{"formula": "Hf2V3Fe", "sg": "R-3m, #166", "case": "hafnium-site zirconium (Zr_{Hf}), 1 in every 8 substituted", "xc": "hybrid DFT (HSE06)", "density of states within about 0.4 eV of the Fermi level [states/eV per atom]": 0.724}
{"formula": "Hf4InTe8", "sg": "R-3m, #166", "case": "neutral vacancy on the indium sublattice (V_{In}), cell size N_atoms = 52", "xc": "optB88-vdW", "density of states within about 0.4 eV of the Fermi level [states/eV per atom]": 0.324}